Compound & Symmetry & Case & Functional & Result \\
\hline
cubic strontium titanate & Pm$\bar{3}$m, No. 221 & uniaxially strained by -1% along [110] & rSCAN & E$_{strained}$ − E$_{unstrained}$ 1.246 meV atom⁻¹; σ (uniaxial, tension positive) -3.063 GPa \\
Bi$_3$Sb & Pm, No. 6 & uniaxially strained by +0.75% along [001] & PBE+D3 & E$_{strained}$ − E$_{unstrained}$ 0.291 meV atom⁻¹; σ (uniaxial, tension positive) 0.385 GPa \\
fluorite-type nickel disilicide & - & uniaxially strained by -2% along [111] & GFN1-xTB (tight binding) & E$_{strained}$ − E$_{unstrained}$ 0.781 meV atom⁻¹; σ (uniaxial, tension positive) -1.200 GPa \\
RhCuAl$_2$ & Fm$\bar{3}$m, No. 225 & sheared by +3.38% between the [001] and [110] axes & MACE-MPA-0 (machine-learned potential) & E$_{strained}$ − E$_{unstrained}$ 4.433 meV atom⁻¹; τ 3.164 GPa \\
ordered InP$_{0.4}$As$_{0.6}$ & Imm2, No. 44 & +2% biaxial strain parallel to (010) & PET-MAD-S 1.6 (machine-learned potential) & E$_{strained}$ − E$_{unstrained}$ 7.448 meV atom⁻¹; mean in-plane normal stress in the tension-positive convention 2.165 GPa \\
Hf$_2$ZrNbO$_8$ & Amm2, No. 38 & sheared by +3% between the [001] and [010] axes & LDA & E$_{strained}$ − E$_{unstrained}$ 1.272 meV atom⁻¹; τ 1.340 GPa \\
δ′-NbN & P63/mmc & +1% uniaxial strain along [0001] & MACE-MPA-0 (machine-learned potential) & E$_{strained}$ − E$_{unstrained}$ 1.459 meV atom⁻¹; σ (uniaxial, tension positive) 4.323 GPa \\
Hg2SSe & P-4m2 & +1% uniaxial strain along [001] & r²SCAN & E$_{strained}$ − E$_{unstrained}$ 0.182 meV atom⁻¹; σ (uniaxial, tension positive) 0.220 GPa \\